Computed values

Within LAK on r2SCAN geometries, Ga-doped 4H-SiC (P6₃mc, 1.3×10²¹ cm⁻³, 2.78% of C sites substituted) (neutral impurity under periodic boundary conditions, hexagonal-layer site surrounded by 4 Si, site-symmetry group 3m, cell held at the undoped r2SCAN lattice, without spin-orbit coupling) (remark: not checked against measurements; another form is close in energy, and other methods may prefer it; the valence band edge is ill-defined) is found to have a calculated mean energy of the third-lowest majority-spin impurity band in the gap (above the valence band edge) of 1.02 eV, a calculated bottom of the third-lowest majority-spin impurity band in the gap (above the valence band edge) of 0.70 eV, a calculated top of the third-lowest majority-spin impurity band in the gap (above the valence band edge) of 1.29 eV, a filling of the third-lowest majority-spin impurity band in the gap of 100 %, a share on Ga of the third-lowest majority-spin impurity band in the gap of 30 % and a share on Ga's neighbors of the third-lowest majority-spin impurity band in the gap of 24 %.
Within DFT-r2SCAN, GaN (space group P63mc) doped with 2.7×10²¹ cm⁻³ Ge (6.25% of the N sublattice) (periodic charge-neutral doping, pristine r2SCAN lattice constants, SOC not included) (remark: not checked against measurements; the valence band edge is ill-defined) is found to have a calculated mean energy of the third-lowest majority-spin impurity band in the gap (above the valence band edge) of 1.36 eV, a calculated bottom of the third-lowest majority-spin impurity band in the gap (above the valence band edge) of 0.72 eV, a calculated top of the third-lowest majority-spin impurity band in the gap (above the valence band edge) of 1.92 eV, a filling of the third-lowest majority-spin impurity band in the gap of 79 %, a share on Ge of the third-lowest majority-spin impurity band in the gap of 33 % and a share on Ge's neighbors of the third-lowest majority-spin impurity band in the gap of 29 %.
Within HSE06 on r2SCAN geometries, Sb-doped 4H-SiC (P6₃mc, 3.0×10²¹ cm⁻³, 6.25% of C sites substituted) (neutral impurity under periodic boundary conditions, hexagonal-layer site surrounded by 4 Si, site-symmetry group 3m, cell held at the undoped r2SCAN lattice, without spin-orbit coupling) (remark: not checked against measurements; another form is close in energy, and other methods may prefer it; the valence band edge is ill-defined) is found to have a calculated mean energy of the third-lowest majority-spin impurity band in the gap (above the valence band edge) of 1.76 eV, a calculated bottom of the third-lowest majority-spin impurity band in the gap (above the valence band edge) of 1.58 eV, a calculated top of the third-lowest majority-spin impurity band in the gap (above the valence band edge) of 2.20 eV, a filling of the third-lowest majority-spin impurity band in the gap of 89 %, a share on Sb of the third-lowest majority-spin impurity band in the gap of 22 % and a share on Sb's neighbors of the third-lowest majority-spin impurity band in the gap of 28 %.